The reaction Si-H + CH3OH → Si-OCH3 + H2 of one molecule with one Si-H bond in hydrogenated a-SiC containing 42 atom % H (Si40C44H60 supercell) (at one 1.5 Å bond picked for a low transition state and for a low product, with the attacked Si bonded to 1 H and 3 C, and the leaving H to 1 Si, at the transition state) was studied in r2SCAN+rVV10 (remark: the glass is a bond-switching model), where its ν_imag (rest of the glass frozen) equals 1000 cm⁻¹, its separation between the Si under attack and the departing H equals 1.73 angstrom, its distance between the attacked Si and the O of the molecule equals 1.93 angstrom, its d(O_molecule–H_transferred) equals 1.15 angstrom and its H–H distance between the leaving and transferred atoms equals 1.06 angstrom.
The reaction Si-CH3 + CH3OH → Si-OCH3 + CH4 of one molecule with one Si-CH3 bond in organosilicate glass (SiCOH) with CH3/Si = 1 (Si22C22O33H66 model) (at one 1.85 Å bond picked for a low product, with the attacked Si bonded to 3 O and 1 C, and the leaving C to 3 H and 1 Si at angles of 111°, 111° and 112° to the bond, at the transition state) was studied in r2SCAN+rVV10 (remark: the glass is a bond-switching model), where its ν_imag (rest of the glass frozen) equals 1130 cm⁻¹, its separation between the Si under attack and the departing C equals 2.17 angstrom, its distance between the attacked Si and the O of the molecule equals 1.79 angstrom, its d(O_molecule–H_transferred) equals 1.11 angstrom and its interatomic distance between the departing C and the migrating H equals 1.50 angstrom.
Within r2SCAN+rVV10, the reaction Si-N + H2 → Si-H + H-N of one molecule with one Si-N bond in a-Hf2Si2O5N2 (at one 1.68 Å bond picked as typical, with the attacked Si bonded to 2 O and 2 N, and the leaving N to 2 Si and 1 Hf at angles of 126° and 134° to the bond, at the transition state) (remark: a learned potential made the glass; the attacked bond doesn't fully break; a higher saddle may lie on the way) is found to have a ν_imag (rest of the glass frozen) of 862 cm⁻¹, a separation between the Si under attack and the departing N of 1.82 angstrom, a Si–H distance (attacked atom to the molecule's attacking atom) of 1.62 angstrom, a H(attacking)–H(transferred) distance of 1.17 angstrom and an interatomic distance between the departing N and the migrating H of 1.19 angstrom.